## pristine TiN(100), surface Ti atom (bonded to 5 N, and to N of the adsorbate; 0.1 Å below the adsorbate-free surface's top heavy atom) beside intact adsorbed BuNH2, coverage 0.86 per nm²
PBEsol ΔSCF on r²SCAN+rVV10 geometries results
remark: its lab check passed, but had no case like this
Ti 2p3/2 CLS relative to the substrate component: 0.12 eV

## bare C54-TiSi2(001), surface Ti atom (bonded to 8 Si, and to O of the adsorbate; 0.1 Å above the adsorbate-free surface's top heavy atom) beside intact adsorbed O2, coverage 0.64 per nm²
r²SCAN ΔSCF on r²SCAN+rVV10 geometries results
remark: its lab check passed, but had no case like this; the thin slab distorts; the surface is metastable, as it has a lower form; at best metastable, as a reacted form is lower
Ti 2p3/2 CLS relative to the substrate component: 0.84 eV
initial-state term of ΔEB(Ti 2p3/2) relative to the substrate line: 1.10 eV
final-state component of the Ti 2p3/2 CLS (referenced to the substrate line): -0.26 eV